compound & space group & system & theory & remark & result \\
\hline
Mg₅CdPt₄Au₂ & I4/mmm & at 15 GPa & HSEsol & - & V/N 14.6 Å3/atom \\
Au₂Zn₃ & R3̄m & - & rMS-RPBEl & - & calculated band gap 0.00 eV \\
MgYZn₂Ga & I4̄m2 & on the lattice of MgYZn2Pb & HSE06 & - & mean density of states in a window of roughly ±0.2 eV centred on E_F 0.456 states/eV per atom \\
Ga₄BSb₅ & R3m & - & SevenNet-0 (machine-learned potential) & - & C44 12.91 GPa; ν (Hill average) 0.354; Vickers hardness predicted by an empirical model 2.222 GPa; isotropic aggregate V_P 3.441 km/s; isotropic aggregate V_S 1.637 km/s; Debye temperature from elastic wave velocities 182.4 K \\
Zr₂AlC MAX phase & - & - & PET-OMat-S (machine-learned potential) & - & V/N 17.4 Å3/atom \\
Na₂LaBiSe₄ & P2/m & - & SOGGA11 & - & calculated band gap 1.80 eV \\
Y₂ZrC₂N & C2/m & - & PET-OMat-S (machine-learned potential) & - & isotropic aggregate V_S 4.087 km/s; Debye temperature from elastic wave velocities 551.4 K \\
BaSeBr & Immm & - & r2SCAN & - & V/N 37.0 Å3/atom \\
NiSnGe & F4̄3m & - & AM05 & - & calculated band gap 0.00 eV \\
MgCu₂GeTe₄ & I4̄2m & at 6 GPa & HSE06 & - & calculated smallest valence-to-conduction band gap at the same k-point 1.228 eV \\
Co3Ge & Pm-3m & - & r2SCAN & doubtful: the cells may be in different spin or electronic states, so their differences needn't come from the stated change & mean density of states in a window of roughly ±0.4 eV centred on E_F 1.083 states/eV per atom; spin polarization near E_F -59.15 %; max. atomic spin moment m_s 1.715 Bohr magnetons \\
Pb2SnSSe2 & P-3m1 & - & BEEF-vdW & - & C33 70.75 GPa; C44 39.24 GPa; ν (Hill average) 0.252; isotropic aggregate V_P 3.472 km/s; isotropic aggregate V_S 2.000 km/s; Debye temperature from elastic wave velocities 214.8 K \\